Simulation summary

Formula	Case	Functional	Remark	Result
β-Ga2O3 (C2/m) with Mo on 4.17% of the Ga sites (1.6×10²¹ cm⁻³)	periodic array of neutral dopants, site beside 6 O, at the undoped r2SCAN lattice, no spin-orbit coupling	TASK on r2SCAN geometries	not checked against measurements	mean energy of the majority-spin Mo d level in the conduction band (above the valence band edge) 6.80 eV; bottom of the majority-spin Mo d level in the conduction band (above the valence band edge) 6.46 eV; top of the majority-spin Mo d level in the conduction band (above the valence band edge) 7.29 eV; filling of the majority-spin Mo d level in the conduction band 0.0 %; share on Mo of the majority-spin Mo d level in the conduction band 49 %
amorphous multicomponent oxide with In, Ga and Zn cations in a mole ratio of 5:1:6	O atom (bonded to 2 In and 2 Zn; 3.33 Å from the defect) at interstitial H (charge -1; as H on metal; nearest metals Zn at 1.7 Å, Zn at 1.8 Å, In at 2.6 Å, In at 2.9 Å and Ga at 3.0 Å)	r2SCAN	such values missed their lab check; a learned potential made the glass; usually not the lowest form at this charge	nuclear quadrupole coupling constant C_Q of ¹⁷O 3.03 MHz; asymmetry parameter η of the electric field gradient tensor 0.89
gas-phase reaction SnCl2(NMe3) → SnCl2 + NMe3	-	ωB97M(2)//PBE0-D3(BJ)	not checked against measurements	bond dissociation enthalpy at 298 K 114.3 kJ mol⁻¹
NH2/NH-terminated amorphous Si3N4 (4.3 NH2/nm², 4.3 NH/nm²)	reaction N-[C2H6ClSi]* + Hf(NMe2)4 → N-Hf(NMe2)3* + [C2H6ClSi]NMe2 (Hf(NMe2)4 = tetrakis(dimethylamido)hafnium) at a full inhibitor layer of dichlorodimethylsilane (bound by SiMe2Cl2 + H* → SiC2H6Cl* + HCl; 2.6 per nm²), 1.16 nm² cell	ωB97M-V//r2SCAN+rVV10	not checked against measurements; from a constrained structure, not a true saddle; its edge-sharing tetrahedra may be unusually reactive; one patch of a glass that a learned potential made; the slab has a lower form	transition-state energy relative to the separated reactants 3.61 eV; activation barrier relative to the adsorbed state 4.49 eV
amorphous HfSiO4	reaction Si-O + H2O → Si-OH + H-O of one molecule with one Si-O bond, at one 1.62 Å bond picked as typical, with the attacked Si bonded to 4 O, and the leaving O to 2 Si at an angle of 140° to the bond	r2SCAN on r2SCAN+rVV10 geometries	barely checked against measurements; a learned potential made the glass; probably about 0.2 eV too low, to judge by coupled cluster on molecules; the search is unsure in glasses with a metal; the highest of 2 saddles	energy of the activated complex relative to the free gas and the bare glass 1.69 eV
hydroxyl-terminated monoclinic HfO2 (-111) (terminal OH: 2.3 nm⁻², bridging OH: 2.3 nm⁻², H2O: 2.3 nm⁻²)	surface O atom (bonded to H and 3 Hf; donating an H bond to O; 1.5 Å below the adsorbate-free surface's top heavy atom) beside reacted HCOOH (split into CHO2 (on Hf) and H (on O)), coverage 0.76 per nm²	r2SCAN ΔSCF on r2SCAN+rVV10 geometries	its lab check passed, but had no case like this; other products may be lower	O 1s binding energy (referenced to the vacuum level of the adsorbate-free surface, calibrated to one measured line) 536.33 eV; O 1s core-level shift with respect to the substrate line 1.59 eV; O 1s initial-state shift vs. the substrate line 0.86 eV; core-hole screening contribution to the O 1s BE shift relative to the substrate signal 0.73 eV
O_i defect in amorphous In-Zn oxide, cation ratio In:Zn = 1:3	at a site where it rests at charge 0 as a peroxide ion, with O bonded to Zn at 2.00 Å, Zn at 2.08 Å, Zn at 2.22 Å, and O bonded to Zn at 2.04 Å, In at 2.13 Å, Zn at 2.13 Å	HSE06 (relaxed in HSE06)	a learned potential made the glass; not checked against measurements, and a related check on crystals missed; one site in one model; a lower form of another sort isn't counted	(0/-) thermodynamic transition level below the conduction band edge 0.34 eV; (-/2-) thermodynamic transition level below the conduction band edge 0.84 eV; (0/-) thermodynamic transition level above the valence band edge 1.64 eV; (-/2-) thermodynamic transition level above the valence band edge 1.14 eV
amorphous In-Ga-Zn oxide (In:Ga:Zn = 1:1:2)	Ga atom (bonded to 4 O; 2.59 Å from the defect) at an O vacancy (charge 0; the missing O was bonded to 2 In and 1 Ga; nearest metals In at 2.0 Å, In at 2.4 Å, Ga at 2.6 Å, Zn at 3.1 Å and In at 3.8 Å)	HSE06 on r2SCAN geometries	such values missed their lab check; a learned potential made the glass	quadrupole interaction constant C_Q of the ⁷¹Ga nucleus 28.8 MHz